Simulation summary

1. trigonal K2Pb2Ge2O7 [P-3]: r2SCAN+rVV10 K_0 47 GPa